Computed values

* Sc5Co2 (No. 15): DFT-r2SCAN resistivity times mean free path along worst axis 34.0 ×10⁻¹⁶ Ω m²
* Bi2NiTeO8 (No. 65): r2SCAN+U resistivity times mean free path along worst axis 105 ×10⁻¹⁶ Ω m²
* PaRuPt2 (No. 123): DFT-r2SCAN resistivity times mean free path along worst axis 12.1 ×10⁻¹⁶ Ω m²
* Y6Ge2PSe3 (No. 12): DFT-r2SCAN resistivity times mean free path along worst axis 48.8 ×10⁻¹⁶ Ω m²
* La5Ir6In11 (No. 65): DFT-r2SCAN resistivity times mean free path along worst axis 109 ×10⁻¹⁶ Ω m²
* Y3Pt2Ge3 (No. 63): DFT-r2SCAN resistivity times mean free path along worst axis 54.2 ×10⁻¹⁶ Ω m²
* FePt2Cu2 (No. 12): DFT-r2SCAN resistivity times mean free path along worst axis 12.9 ×10⁻¹⁶ Ω m², spin polarisation of current 48 %
* ZrVP (No. 62): DFT-r2SCAN resistivity times mean free path along worst axis 26.4 ×10⁻¹⁶ Ω m²